Calculated properties

With r2SCAN meta-GGA, we obtain for cubic HfN (Fm-3m) a bulk modulus K of 282 GPa. When it is measured, the bulk modulus is 306 GPa (rock salt).

With r2SCAN meta-GGA, we obtain for an O atom (bonded to 1 In, 1 Ga and 1 Zn; 3.16 Å from the defect) at an O vacancy holding one H (charge +1; as H on metal; the missing O was bonded to 1 In and 2 Ga; nearest metals In at 2.0 Å, Ga at 2.7 Å, Ga at 2.9 Å, Zn at 3.2 Å and Zn at 3.3 Å) in low-density amorphous InGaZnO4 (4.75 g/cm³) (remark: such values missed their lab check; a learned potential made the glass; includes a lasting rearrangement of the glass) a ¹⁷O quadrupolar coupling constant C_Q of 4.52 MHz and an asymmetry ηQ of the quadrupole coupling tensor of 0.64.

With scalar-relativistic PBE0, we obtain for a free pair of neutral boron and nitrogen atoms (lowest potential curve found, separated-atom asymptote set to zero) (remark: not checked against measurements) an E_int at R = 0.25 Å of 565.6 eV, an E_int at R = 0.3 Å of 376.6 eV, an E_int at R = 0.35 Å of 262.7 eV, an E_int at R = 0.4 Å of 190.9 eV, an E_int at R = 0.45 Å of 143.6 eV and an E_int at R = 0.5 Å of 110.7 eV.

Calculations on substitutional F at the O site in a-InGaZnO with In:Ga:Zn = 2:1:3 (former O site (originally 3 × In at 2.10/2.10/2.26 Å, 1 × Zn at 2.17 Å)) with HSE06 (relaxed in HSE06) (remark: a learned potential made the glass; not checked against measurements; one site in one model) yield a ΔE for filling V_O with ½F2 (q = 0 → +1, EF = E_CBM, negative if favorable) of -4.97 eV and a ΔE for filling V_O with ½F2 (q = +2 → +1, EF = E_CBM, negative if favorable) of -4.19 eV.